Calculated properties

According to DFT (r2SCAN), NaCl-type GaN with Ge on 6.25% of cation sites, compensated by 2.08% cation-site vacancies (fully relaxed, single Ga44Ge3N48 SQS) (remark: the same calculation in r2SCAN+rVV10 missed its lab check) has an E − E_wz of 878.9 meV per formula unit. According to transition-state theory on ωB97M-V//r²SCAN+rVV10, the etch step CHF3(g) → CHF2 (on 1 O and 1 Ti) + F (on 1 Ti) (CHF3 breaking its C-F bond) on clean anatase TiO2(101) (lateral cell area of 1.16 nm²) (remark: not checked against measurements) has a log10 of the rate per vacant site in s⁻¹ for barrier crossing from the gas phase, 1 Torr and 25 °C of -19.7, a log10 of the rate per vacant site in s⁻¹ for barrier crossing from the gas phase, 1 Torr and 250 °C of -10.6, a log10 of the rate per vacant site in s⁻¹ for barrier crossing from the gas phase, 1 Torr and 600 °C of -5.5, a log10(k/s⁻¹) from the adsorbed state at 25 °C of -16.8, a log10(k/s⁻¹) from the adsorbed state at 250 °C of -4.4 and a log10(k/s⁻¹) from the adsorbed state at 600 °C of 2.2.